DFT results

formula; case; functional; shortest F–Zn bond length between adsorbate and surface [angstrom]; d_max(Mo-F) within the adsorbate [angstrom]
MoF6 on Mo(110) with 14.3 preadsorbed Zn atoms per nm²; A = 1.12 nm²; rev-vdW-DF2; 2.04; 2.02